[PET-OMat-S (machine-learned potential)] MnCo2Ni [No. 99]: frequency of the lowest Γ-point optical mode (negative values denote imaginary frequencies) = 145.0 1/cm
[LDA] cubic BAs, -0.5% biaxial strain in the (001) plane: calculated band gap = 1.17 eV [lab value: unstrained BAs (cubic, F-43m): band gap = 1.81 eV]
[PET-MAD-S 1.6 (machine-learned potential)] CsY2CuS4 [No. 63]: frequency of the lowest Γ-point optical mode (negative values denote imaginary frequencies) = 54.89 1/cm
[PET-MAD-S 1.6 (machine-learned potential)] RuRh [No. 12], +1.6% biaxial strain in the (100) plane: E_strain = 12.10 meV per atom, mean biaxial stress (tension positive) = 8.634 GPa
[PET-OMat-S (machine-learned potential)] SnGe2Si7 [No. 160]: mean atomic volume = 22.4 Å³/atom
[GGA-PBEsol] TiFeO4 [No. 21], +1.5% uniaxial strain along [110]: a-axis lattice constant = 5.191 Å, length of lattice vector b = 9.433 Å, unit-cell edge length c = 5.295 Å, density = 4.296 g/cc, average nearest-neighbour interatomic distance = 1.887 Å, distance from titanium to the closest atom in its first coordination shell = 1.916 Å
[r2SCAN+rVV10] GeBi3SbTe7 [No. 156], +1.2% biaxial strain in the (0001) plane: ε_zz (z normal to the (0001) plane) = -1.363 %
[HSE06@PBE] MgCd2Zn3Se6 [No. 157], +1.2% uniaxial strain along [1-100]: calculated E_g (direct) = 2.146 eV